[r²SCAN-D4/SMD//B3LYP-D4] aqueous HCl + As(OH)2(OAs(OH)2) reaction that gives AsCl(OH)2 + As(OH)3, undissociated molecules at 1 mol/L in pure water, no explicit solvent (remark: checked against only a few measurements): ΔG_rxn at 25 °C = -43.4 kJ mol⁻¹
[PBE0-D3(BJ)/SMD//B3LYP-D4] reaction Cl2 + Ge(OH)2(GeH3)2 → GeH3Cl + GeCl(OH)2(GeH3) in aqueous solution, undissociated molecules at 1 mol/L in pure water, no explicit solvent (remark: checked against only a few measurements): ΔG_rxn at 25 °C = -313.7 kJ mol⁻¹
[PBE0-D3(BJ)/SMD//B3LYP-D4] aqueous-phase reaction HF + Si(OH)(CH3)2(OSi(OH)3) → SiF(OH)(CH3)2 + Si(OH)4, undissociated molecules at 1 mol/L in pure water, no explicit solvent (remark: checked against only a few measurements; the continuum hydrates HF too weakly): ΔG_rxn at 25 °C = -37.1 kJ mol⁻¹
[PBE0-D3(BJ)/SMD//B3LYP-D4] reaction HCl + Si(OH)(OSiH3)3 → SiH3(OH) + SiCl(OH)(OSiH3)2 in aqueous solution, undissociated molecules at 1 mol/L in pure water, no explicit solvent (remark: checked against only a few measurements): ΔG_rxn at 25 °C = 13.2 kJ mol⁻¹
[PBE0-D3(BJ)/SMD//B3LYP-D4] reaction Si(OH)(CH3)(SiH3)2 + H2O2 → Si(OH)(CH3)(SiH3)(OSiH3) + H2O in aqueous solution, undissociated molecules at 1 mol/L in pure water, no explicit solvent (remark: checked against only a few measurements): ΔG_rxn at 25 °C = -507.0 kJ mol⁻¹
[ωB97M-V/SMD//B3LYP-D4] the aqueous reaction H2O + Si(OH)(OSiH3)2(NHSiH3) → SiH3(OH) + Si(OH)2(OSiH3)(NHSiH3), undissociated molecules at 1 mol/L in pure water, no explicit solvent (remark: checked against only a few measurements): ΔG_rxn at 25 °C = 4.2 kJ mol⁻¹, Δ_rE (electronic) = 21.9 kJ mol⁻¹
[r²SCAN-D4/SMD//B3LYP-D4] aqueous H2O + Ti(OH)2(OOH)(NHTi(OH)3) reaction that gives Ti(OH)3(OOH) + Ti(OH)3(NH2), undissociated molecules at 1 mol/L in pure water, no explicit solvent (remark: checked against only a few measurements): ΔG_rxn at 25 °C = -41.6 kJ mol⁻¹
[LC-ωPBE-D3(BJ)/SMD//B3LYP-D4] aqueous H2O2 + Zr(OH)3(NHZr(OH)3) reaction that gives Zr(OH)3(OOH) + Zr(OH)3(NH2), undissociated molecules at 1 mol/L in pure water, no explicit solvent (remark: checked against only a few measurements): ΔG_rxn at 25 °C = -72.8 kJ mol⁻¹
[r²SCAN-D4/SMD//B3LYP-D4] reaction CH3C(O)OOH + SiHF2(SiH3) → CH3COOH + SiHF2(OSiH3) in aqueous solution, undissociated molecules at 1 mol/L in pure water, no explicit solvent (remark: checked against only a few measurements): ΔG_rxn at 25 °C = -536.1 kJ mol⁻¹
[r²SCAN-D4/SMD//B3LYP-D4] aqueous reaction HF + H8O6Si4 (SMILES O[Si]1(O)O[SiH2]O[SiH2]O[SiH2]O1) → SiF(OH)2(OSiH2OSiH2OSiH2OH), undissociated molecules at 1 mol/L in pure water, no explicit solvent (remark: checked against only a few measurements; the continuum hydrates HF too weakly): ΔG_rxn at 25 °C = -10.5 kJ mol⁻¹
[DLPNO-CCSD(T)/CBS//B3LYP-D4 plus ωB97M-V/SMD solvation] reaction H2O2 + GeH(OH)2(SiH3) → H2O + Ge(OH)3(SiH3) in aqueous solution, undissociated molecules at 1 mol/L in pure water, no explicit solvent (remark: checked against only a few measurements): ΔG_rxn at 25 °C = -393.2 kJ mol⁻¹
[ωB97M-V/SMD//B3LYP-D4] reaction SiF2(OSiH3)2 + H2SO4 → SiF2(OSiH3)(OS(O)2(OH)) + SiH3(OH) in aqueous solution, undissociated molecules at 1 mol/L in pure water, no explicit solvent (remark: checked against only a few measurements): ΔG_rxn at 25 °C = 41.7 kJ mol⁻¹, Δ_rE (electronic) = 35.7 kJ mol⁻¹